Computed values

At the WC level, a neutral S-on-Te antisite (site 1 of 2) in Cd4STe3 (space group P-4m2) (32-atom cell, from the pure elements) (remark: doubtful: it includes the strain energy of another functional's geometry) shows a formation energy of -0.54 eV.
According to PBEsol, a neutral rhodium antisite on the palladium site (site 2 of 3) in Ca4RhPd3 (space group P4/mmm, No. 123) (32-atom cell, μi = μi(pure element)) has a formation energy of 0.81 eV.
According to LAK, a neutral zinc antisite on the tin site (4-fold site) in Sr2Rh4ZnSn3 (space group P-4m2, No. 115) (30-atom cell, μi = μi(pure element)) (remark: doubtful: it includes the strain energy of another functional's geometry) has a formation energy of 0.17 eV.
According to PET-OMAD-S (machine-learned potential), a neutral Ir-on-Al antisite in Zr3IrCoNiAl3 (space group P3) (27-atom cell, from the pure elements) has a formation energy of 0.31 eV.
At the PET-OMAD-S (machine-learned potential) level, a neutral germanium vacancy in BaAu2GeSn (space group P4/nmm, No. 129) (30-atom cell, μi = μi(pure element)) shows a formation energy of 1.35 eV.
According to PET-OMAD-S (machine-learned potential), a neutral selenium vacancy (next to 3 Mo) in NbMoS2Se2 (space group Imm2, No. 44) (24-atom cell, μi = μi(pure element)) (remark: doubtful: it includes the strain energy of another functional's geometry) has a formation energy of 3.09 eV.
At the PBEsol level, a neutral scandium antisite on the ruthenium site in ScRuGa (space group P-62m, No. 189) (27-atom cell, μi = μi(pure element)) shows a formation energy of 0.80 eV.
According to SevenNet-0 (machine-learned potential), a neutral sulfur vacancy (site 2 of 4) in K2B2S7 (space group P-1, No. 2) (44-atom cell, μi = μi(pure element)) has a formation energy of 0.33 eV.
At the HSE06 level, a neutral copper antisite on the hafnium site (14-fold site) in Hf4CuZn3 (space group P4/mmm, No. 123) (32-atom cell, μi = μi(pure element)) (remark: doubtful: it includes the strain energy of another functional's geometry) shows a formation energy of 0.49 eV.
According to vdW-DF3-opt1, a neutral yttrium vacancy (14-fold site) in Y6NiIn2 (space group P-62m, No. 189) (27-atom cell, μi = μi(pure element)) (remark: doubtful: it includes the strain energy of another functional's geometry) has a formation energy of 2.24 eV.
According to optB88-vdW, a neutral fluorine vacancy (site 2 of 2) in KBaVF6 (space group P3m1, No. 156) (27-atom cell, μi = μi(pure element)) (remark: doubtful: it includes the strain energy of another functional's geometry) has a formation energy of 5.57 eV.
At the PBEsol level, a neutral tellurium vacancy in ScAsTe (space group P4/nmm, No. 129) (24-atom cell, μi = μi(pure element)) shows a formation energy of 1.66 eV.
At the r²SCAN+D3(BJ) level, neutral interstitial sulfur in demicheleite-(I) (BiSI) (24-atom cell, μi = μi(pure element)) shows a formation energy of 1.25 eV.
According to HSE06, a neutral lanthanum antisite on the ruthenium site in double perovskite LiLa2RuO6 (40-atom cell, μi = μi(pure element)) (remark: not the ground state; doubtful: it includes the strain energy of another functional's geometry) has a formation energy of 1.73 eV.
According to LDA, a neutral magnesium antisite on the cadmium site (site 3 of 4) in MgCd2SeTe2 (space group Cm, No. 8) (36-atom cell, μi = μi(pure element)) (remark: doubtful: it includes the strain energy of another functional's geometry) has a formation energy of -1.26 eV.
According to HSE06, a neutral Cu vacancy in Ag2CuAl2 (space group R3m) (35-atom cell, from the pure elements) (remark: doubtful: it includes the strain energy of another functional's geometry) has a formation energy of 0.84 eV.